DFT results

1. O-deficient, N-doped monoclinic Hf0.5Zr0.5O2 (P21/c), 3.12% of anion sites holding N and 1.56% of O sites empty for charge neutrality, fully relaxed, single Hf16Zr16O61N2 SQS: HSE06 on r2SCAN+rVV10 geometries (remark: not checked against measurements) energy relative to the polar Pca21 phase -75.9 meV per formula unit
2. Pb-substituted Pbca HfO2 (antipolar orthorhombic), Pb/(all cations) = 3.12%, compensating O vacancy site fraction = 1.56%, fully relaxed, single Hf31PbO63 SQS: HSE06 on r2SCAN+rVV10 geometries (remark: not checked against measurements) energy relative to the polar Pca21 phase -9.6 meV per formula unit
3. P21/c HfO2 co-doped with 6.25% Y and 3.12% Si on the cation sublattice, charge-compensated by vacancies on 1.56% of O sites, fully relaxed, single Hf29Y2SiO63 SQS: DFT-PBEsol (remark: not checked against measurements) energy relative to the polar Pca21 phase -47.5 meV per formula unit
4. tetragonal (P42/nmc) ZrO2 with La on 3.12% of the cation sites, Al on 3.12% of the cation sites and compensating vacancies on 1.56% of the O sites, stress-free, one quasi-random Zr30LaAlO63 cell: r2SCAN+rVV10 (remark: this method missed its lab check) energy relative to the polar Pca21 phase -12.4 meV per formula unit
5. tetragonal (P42/nmc) Hf0.5Zr0.5O2 with Al on 6.25% of the cation sites, Sc on 6.25% of the cation sites and compensating vacancies on 3.12% of the O sites, stress-free, one quasi-random Hf14Zr14Al2Sc2O62 cell: DFT (LDA) (remark: the same calculation in r2SCAN+rVV10 missed its lab check; a more distorted form of the stress-free polar phase is lower; the tetragonal cell is distorted, and is tetragonal only on average) energy relative to the polar Pca21 phase -31.5 meV per formula unit
6. Y-substituted m-phase HfO2 (P21/c) with an Y cation fraction of 6.25% and a compensating O-vacancy fraction of 1.56%, fully relaxed, single Hf30Y2O63 SQS: DFT (LDA) (remark: not checked against measurements) energy relative to the polar Pca21 phase -38.1 meV per formula unit
7. antipolar Pbca ZrO2 co-doped with 6.25% Y and 3.12% Si on the cation sublattice and charge-compensated by 1.56% vacancies on the O sublattice, fully relaxed, single Zr29Y2SiO63 SQS: DFT (LDA) (remark: not checked against measurements) energy relative to the polar Pca21 phase -4.2 meV per formula unit
8. sub-stoichiometric tetragonal Hf0.25Zr0.75O2 (P42/nmc) with 3.12% uncompensated vacancies on O sites, fully relaxed, single Zr24Hf8O62 SQS: DFT (LDA) (remark: the same calculation in r2SCAN+rVV10 missed its lab check) energy relative to the polar Pca21 phase 17.4 meV per formula unit